{"formula": "the gas-phase dissociative ionization e⁻ + TiOCl2 → TiCl2 + O⁺ + 2 e⁻", "xc": "ωB97M-V//ωB97X-D3(BJ)", "remark": "not checked against measurements", "0 K thermochemical threshold energy [eV]": 20.06}
{"formula": "polar o-phase (Pca21) HfO2 (011) film with 8 layers of metal ions and vacuum on both sides", "case": "polar c axis, 37 Å² surface cell with 3 H2O adsorbed per face and 1 H⁺ moved from the P+ face to the P− face", "xc": "r2SCAN+rVV10", "remark": "not checked against measurements", "mean Bader charge of H2O bound to no cations (at the polarization's negative face) [e]": 0.00, "mean bond distance of H2O with 1 neighboring cation at the surface with negative polarization charge [Å]": 2.24, "average QTAIM charge of H2O with 1 cation neighbor at the surface with negative polarization charge [e]": 0.02}
{"formula": "YSn2", "sg": "Cmcm, no. 63", "case": "structure optimized with r2SCAN, axes chosen so that b > a > c", "xc": "LAK", "ρ₀λ product along a (constant mean free path approximation) [×10⁻¹⁶ Ω m²]": 17.8, "ρ₀λ product along b (constant mean free path approximation) [×10⁻¹⁶ Ω m²]": 21.5, "resistivity–mean free path product for transport along c, constant-λ approximation [×10⁻¹⁶ Ω m²]": 12.5, "ρλ product (constant mean free path, from the direction-averaged conductivity) [×10⁻¹⁶ Ω m²]": 16.4}
{"formula": "amorphous Ga2O3", "case": "O atom (neighbours Ga at 1.87 Å (which has 4 O), Ga at 1.88 Å (5 O), Ga at 2.02 Å (5 O); 2.95 Å from the defect) at an O vacancy holding one H (charge 0; as H on metal; the missing O was bonded to 3 Ga; nearest metals Ga at 1.9 Å, Ga at 2.0 Å, Ga at 3.0 Å, Ga at 3.0 Å and Ga at 3.0 Å)", "xc": "HSE06 on r2SCAN geometries", "remark": "not checked against measurements; a learned potential made the glass; this form is never the stable one in HSE06", "oxygen-17 isotropic hyperfine coupling (HFC) [MHz]": -55.1, "smallest-magnitude principal component of the oxygen-17 hyperfine interaction [MHz]": -43.0, "intermediate-magnitude principal value of the ¹⁷O hyperfine tensor [MHz]": -43.5, "largest-magnitude principal value of the ¹⁷O hyperfine tensor [MHz]": -78.7}
{"formula": "amorphous Ga-Zn oxide (Ga:Zn = 1:5)", "case": "H atom (neighbours Zn at 1.63 Å (which has 3 O), Zn at 1.67 Å (3 O); nearest O at 2.76 and 2.80 Å) at an O vacancy holding one H (charge +1; as H on metal; the missing O was bonded to 4 Zn; nearest metals Zn at 1.7 Å, Zn at 2.1 Å, Zn at 2.7 Å, Zn at 2.7 Å and Ga at 3.2 Å)", "xc": "HSE06 on r2SCAN geometries", "remark": "such values missed their lab check, which had only other elements; a learned potential made the glass", "²H quadrupole coupling constant C_Q [MHz]": 0.052, "quadrupole asymmetry parameter η": 0.86}
{"formula": "the reaction 4 Zn(C2H5)2(g) + 2 MoOCl3(g) → Mo(s) + MoO2Cl2(g) + 4 Zn(C2H5)Cl(g) + 4 C2H4(g) + 2 H2(g)", "xc": "RPBE//rev-vdW-DF2", "remark": "this method missed its lab check, putting depositions too far uphill", "reaction energy from total electronic energies [eV]": -0.26, "reaction free energy at 200 °C with each gas at 1 bar [eV]": -3.74, "reaction free energy at 300 °C with each gas at 1 bar [eV]": -4.35, "reaction free energy at 400 °C with each gas at 1 bar [eV]": -4.95}
{"formula": "vacant O site near the boundary between non-crystalline HfO2 and non-crystalline SiO2", "case": "a-HfO2 side of interface 1, d = 0.3 Å", "xc": "r2SCAN", "remark": "one site in one model; a metastable level in HSE06; a lower structure may be missing; the same calculation in HSE06 missed its lab check", "Fermi level above the amorphous HfO2 VBM at which charge states +2 and +1 have equal formation energy [eV]": 3.11}
{"formula": "α-quartz silica", "sg": "P3221, no. 154", "case": "B_Si-B_Si associate, lowest-energy configuration for each charge state", "xc": "DD-r2SCAN", "remark": "the pair may not be bound; not checked against measurements", "charge-state transition level (-2/-1) referenced to the VBM [eV]": 5.87, "dε(-1/-2)/dP, referenced to the VBM [meV/GPa]": -22, "pressure dependence of the (-1/-2) level depth below EC, d(EC − ET)/dP [meV/GPa]": 151}
{"formula": "InGaZnO4 in the amorphous phase", "case": "O atom (bonded to 1 In, 1 Ga and 1 Zn; 3.46 Å from the defect) at an O vacancy (charge 0; the missing O was bonded to 2 In, 1 Ga and 1 Zn; nearest metals In at 1.9 Å, Zn at 2.0 Å, Ga at 2.0 Å, In at 2.1 Å and Zn at 3.3 Å)", "xc": "r2SCAN", "remark": "such values missed their lab check; a learned potential made the glass", "¹⁷O QCC (C_Q) [MHz]": 4.66, "quadrupole asymmetry parameter η": 0.78}
{"formula": "BCl3/GaN(10-10), clean surface", "case": "coverage 1.01 per nm², reacted: split into BCl2 (on N) and Cl (on Ga), 1 B-Cl bond opened", "xc": "HSE06-D3//r2SCAN+rVV10", "remark": "not checked against measurements; other products may be lower", "reactive adsorption energy from the gas (negative if exothermic) [eV]": -3.46}
{"formula": "gaseous [ZnBr2]2", "xc": "PBE0-D3(BJ)", "shortest center-to-ligand Zn-Br distance [Å]": 2.231, "upper end of the range of central Zn to ligand Br distances [Å]": 2.415, "partial charge on the central Zn from IAO population analysis [e]": 1.29, "central-atom Zn charge from Bader charge analysis [e]": 1.02, "M···M distance (M = central atom) [Å]": 3.196}
{"formula": "a-InGaZnO (In:Ga:Zn = 5:1:3)", "case": "O atom (bonded to 3 In and 1 Zn; to 3 In without the defect; 3.92 Å from the defect) at an O vacancy (charge 0; the missing O was bonded to 2 In, 1 Ga and 1 Zn; nearest metals Ga at 1.8 Å, In at 2.1 Å, In at 2.1 Å, Zn at 2.5 Å and Ga at 3.5 Å)", "xc": "LAK on r2SCAN geometries", "remark": "such values missed their lab check; a learned potential made the glass", "¹⁷O QCC (C_Q) [MHz]": -2.35}
{"formula": "uncovered TiN(100) compared with amorphous SiO2 having an OH density of 4.1 nm⁻²", "case": "initial uptake of bis(cyclopentadienyl)ruthenium after the inhibitor pyridine (100 Pa; a layer with a one-molecule gap in each cell wherever it stays), precursor pressure at the surface 10 Pa", "xc": "transition-state theory on optB88-vdW//r2SCAN+rVV10 (no better than guessing on published processes)", "remark": "r2SCAN+rVV10 missed its lab check on sticking probabilities; first steps on ideal surfaces, not a film's selectivity; one patch of a glass that a learned potential made; the limits are for a further step that takes 1 s or no time; the slab has a lower form; this approach missed its lab check on selectivity; uptake on TiN(100) is rough", "lower limit of log10 of the uptake rate on TiN(100) over that on SiO2 at 150 °C": -17.0, "lower limit of log10 of the uptake rate on TiN(100) over that on SiO2 at 250 °C": -16.9, "lower limit of log10 of the uptake rate on TiN(100) over that on SiO2 at 350 °C": -15.5, "log10(r_TiN(100)/r_SiO2) upper bound (150 °C)": -6.6, "log10(r_TiN(100)/r_SiO2) upper bound (250 °C)": -6.1, "log10(r_TiN(100)/r_SiO2) upper bound (350 °C)": -5.8}
{"formula": "yttrium monosilicide (YSi)", "sg": "Cmcm, no. 63", "xc": "RPBE + defect scattering theory", "remark": "not checked against measurements; this defect holds the excess only above a site fraction of about 3e-10 at 400 °C", "residual resistivity per at.% excess Si (dilute limit, off-center Si on the Y site as the compensating defect) [uOhm cm]": 47.1}
{"formula": "reaction Rh(C2H4)2(acac)* → Rh(C2H4)2* + acac* on Rh(211) precovered with 11.2 B per nm²", "case": "1.78 nm² cell, acac: acetylacetonate", "xc": "rev-vdW-DF2", "remark": "this method missed its lab check on clean surfaces' barriers; DFT didn't follow the whole path; it binds differently on the clean surface", "transition-state destabilisation relative to the clean surface, both energies referenced to the gas (positive = less stable) [eV]": 0.18}
{"formula": "abstraction reaction GaF3 + SiH3 → GaF2 + SiH3F in the gas phase", "xc": "transition-state theory with Eckart tunneling on PW6B95-D3(BJ)//ωB97X-D3(BJ)", "remark": "overstated, as the saddle lies below the reactants", "log10 rate constant (cm3 molecule-1 s-1, 100 °C, high-P limit)": -9.4, "log10 rate constant (cm3 molecule-1 s-1, 200 °C, high-P limit)": -9.4, "log10 rate constant (cm3 molecule-1 s-1, 300 °C, high-P limit)": -9.5, "log10 rate constant (cm3 molecule-1 s-1, 400 °C, high-P limit)": -9.8}
{"formula": "rutile-phase TiO2 containing 1 Al and 1 V in place of Ti atoms per 8 formula units", "case": "configuration: lowest energy found, geometry: stress-free, space group: P1, axes: ideal rutile with a ≤ b, single domain, 0 K, fixed strain", "xc": "r2SCAN+rVV10 with PBEsol's Born charges and ε∞", "remark": "this method missed its lab check; the cell is polar, so this may be a frozen ferroelectric's response; undoped rutile TiO2 comes out much too soft", "lowest principal static dielectric constant": 51.4, "principal static dielectric constant ε2 (ε1 ≤ ε2 ≤ ε3)": 53.7, "largest principal zero-frequency dielectric constant": 66.2}
{"formula": "clean Si0.75Ge0.25(001)-(2×1) at the in-plane lattice constant of Si (−1.0% strain)", "case": "reaction AsH3(g) → AsH2* + H* (dissociative adsorption) at the two atoms of one dimer (bare Ge and bare Ge), cell cross-section 2.36 nm² parallel to the surface", "xc": "transition-state theory on rev-vdW-DF2//r2SCAN+rVV10", "remark": "r2SCAN+rVV10 missed its lab check on barriers; one random arrangement of the alloy; the adsorbed state is at another site", "log10 of the rate coefficient in s⁻¹ for crossing the barrier out of the adsorbed state at 400 °C": 6.6, "log10 of the rate coefficient in s⁻¹ for crossing the barrier out of the adsorbed state at 600 °C": 8.0, "log10 of the rate coefficient in s⁻¹ for crossing the barrier out of the adsorbed state at 800 °C": 8.9, "log10 of the rate coefficient in s⁻¹ for crossing the barrier out of the adsorbed state at 1000 °C": 9.5}
{"formula": "gas-phase ion-pair formation e⁻ + SnCl3(SMe) → SnCl2(SMe)⁺ + Cl⁻ + e⁻", "xc": "B2GP-PLYP-D3(BJ)//ωB97X-D3(BJ)", "remark": "not checked against measurements", "0 K thermochemical threshold energy [eV]": 7.85}
{"formula": "4-atom Al cluster on the Pt(111) surface", "case": "lowest-energy structure found, unreacted with the surface", "xc": "PBEsol", "remark": "the same calculation in r2SCAN+rVV10 missed its lab check; a larger cell may hold a lower, longer shape; rests on an intact structure that is metastable against reacting with the surface", "island binding energy per atom with respect to well-separated adatoms (> 0 if bound) [eV]": -0.09, "energy cost of splitting off one atom as an isolated adatom [eV]": -0.17, "energy per atom relative to the bulk metal [eV]": -1.28, "binding energy per atom relative to free atoms (positive = bound) [eV]": 5.09, "binding energy relative to separate adsorbed clusters of 2 and 2 atoms (positive if bound) [eV]": -0.17}
{"formula": "freestanding (-111)-oriented monoclinic ZrO2 (P21/c) thin film with a thickness of 6 cation layers", "case": "bare, doped with 2 N for O and 1 O vacancy per 44 Å² cell, dopants in the outermost cation layer", "xc": "LDA on r2SCAN+rVV10 geometries", "remark": "not checked against measurements", "solution energy with NH3 consumed and H2O released [eV per N]": 2.625, "ΔE_vac(doped) − ΔE_vac(undoped) with ΔE_vac taken as dopant-side face minus far face [eV]": -0.83}
{"formula": "the gas-phase reaction HN(CH3)2 → CH3NHCH2 + H", "xc": "a collision-limit estimate on ωB97M(2)//PBE0-D3(BJ) with Lindemann falloff", "remark": "not checked against measurements", "log10(k_max / s⁻¹) at 300 °C in 100 Pa N2, with k_max an upper bound on the rate constant": -17.8}
{"formula": "bare C54-TiSi2(001) slab", "case": "reaction Ru(cymene)(chd) → C16H21Ru* + H* (by C-H scission; Ru(cymene)(chd) = (1,3-cyclohexadiene)(p-cymene)ruthenium), lateral cell area 1.57 nm², under 10 Pa of gas", "xc": "transition-state theory on r2SCAN+rVV10", "remark": "this method missed its lab check on sticking probabilities; a higher saddle may lie on the way; the adsorbed molecule has a nearly broken bond; the slab has a lower form", "Arrhenius activation energy at 250 °C, relative to the adsorbed state [eV]": 0.26, "log10 of the attempt frequency for reaction from the adsorbed state in s⁻¹ at 250 °C": 13.1, "log10 of the rate constant from the adsorbed state in s⁻¹ at 250 °C": 10.6}
{"formula": "amorphous ternary oxide containing indium and gallium in a mole ratio of 1 to 1", "case": "Ga atom (bonded to 4 O at 1.82 to 1.96 Å), no defects, quench #3", "xc": "LAK on r2SCAN geometries", "remark": "such values missed their lab check; a learned potential made the glass; the sign means little, as η is near 1", "⁷¹Ga C_Q [MHz]": 23.4}
{"formula": "an isolated pair of neutral C and Pd atoms", "case": "lowest electronic state found, spin-unrestricted", "xc": "scalar-relativistic r2SCAN", "⟨S²⟩ at 0.15 Å": 2.02, "⟨S²⟩ at 0.2 Å": 2.01, "⟨S²⟩ at 0.25 Å": 2.00, "⟨S²⟩ at 0.3 Å": 2.01, "⟨S²⟩ at 0.35 Å": 2.03, "⟨S²⟩ at 0.4 Å": 2.05}
{"formula": "beta-silicon nitride", "sg": "P63/m, no. 176", "case": "Ti_Si-H_i associate, charge 0, spin 1/2, about Cs symmetry, nucleus: Si with 4 N at 1.69 to 1.76 Å, 2.96 Å from the atom with the most spin, mean of 2 alike", "xc": "DD-PBE0 on HSE06 geometries", "spin-up minus spin-down electron count in the atom's Voronoi cell [electrons]": 0.009}
{"formula": "O2 adsorbed on Si-terminated IrSi(011) (axes b < a < c)", "xc": "rev-vdW-DF2", "remark": "this method missed its lab check on binding energies; some starts fell apart, so it may be short-lived", "harmonic Gibbs free energy of adsorption at 10 Pa and 200 °C [eV]": -1.03, "harmonic Gibbs free energy of adsorption at 10 Pa and 300 °C [eV]": -0.79, "harmonic Gibbs free energy of adsorption at 10 Pa and 400 °C [eV]": -0.54}
{"formula": "tetragonal barium titanate", "case": "F_i defect, using elemental reference phases for the atomic chemical potentials", "xc": "HSE06", "remark": "the perfect host is probably unstable at 0 K; a lower state may be missing; not checked against measurements", "formation energy ΔEf with the Fermi level at the center of the bandgap [eV]": -0.61, "favoured charge state with the Fermi energy at the middle of the band gap [e]": 1, "defect formation energy ΔHD,q (q = +1, EF = EV) [eV]": -2.29, "defect formation energy ΔHD,q (q = -1, EF = EV) [eV]": 2.35}
{"formula": "magnesium and silicon co-doped zinc blende GaN, 16.7 at.% Mg and 16.7 at.% Si on the cation sublattice", "case": "no applied stress, one SQS realization with cell contents Ga32Mg8Si8N48", "xc": "r2SCAN+rVV10", "average AIM (Bader) charge of Ga [e]": 1.65, "average AIM (Bader) charge of Si [e]": 3.14, "average AIM (Bader) charge of Mg [e]": 1.69, "average AIM (Bader) charge of N [e]": -1.90}
{"formula": "diamond cubic Si", "sg": "Fd-3m", "case": "As on Si's site next to interstitial F, charge +1, spin 1/2, about Cs symmetry, nucleus: Si with 4 Si at 2.34 to 2.35 Å, 5.59 Å from the atom with the most spin", "xc": "HSE06", "remark": "this charge is never the stable one; probably depends on the cell's size; the isotropic part lacks core polarization", "weakest principal silicon-29 hyperfine coupling [MHz]": -18.4, "²⁹Si A-tensor principal component of second-largest magnitude [MHz]": -18.6, "largest-magnitude principal value of the ²⁹Si hyperfine tensor [MHz]": -22.0}
{"formula": "wurtzite AlN with 8.33% Zn and 8.33% Hf on the cation sublattice", "case": "(0001) film, εxx = εyy = -1%, single SQS cell (Al40Zn4Hf4N48), single ferroelectric domain", "xc": "r2SCAN+rVV10", "remark": "not checked against measurements", "elastic stiffness coefficient c11 (Voigt notation) [GPa]": 378, "elastic stiffness coefficient c12 (Voigt notation) [GPa]": 157, "elastic stiffness coefficient c13 (Voigt notation) [GPa]": 119, "elastic stiffness coefficient c33 (Voigt notation) [GPa]": 350, "elastic stiffness coefficient c44 (Voigt notation) [GPa]": 102}
{"formula": "bare W(110)", "case": "reaction Hf(MeCp)2Me(OMe) → C14H19HfO* + H* (by C-H scission; Hf(MeCp)2Me(OMe) = methoxo(methyl)bis(methylcyclopentadienyl)hafnium) at a full inhibitor layer of butanal (bound by butanal → C4H7O* + ½ H2; 4.0 per nm²), 1.48 nm² cell, gas at 10 Pa", "xc": "transition-state theory on optB88-vdW//r2SCAN+rVV10", "remark": "not checked against measurements; with estimated vibrations", "Arrhenius activation energy at 250 °C, relative to the adsorbed state [eV]": 1.76, "log10 of the rate constant from the adsorbed state in s⁻¹ at 250 °C": -6.3, "lg of the reactive collision probability at the surface at 250 °C": -17.0}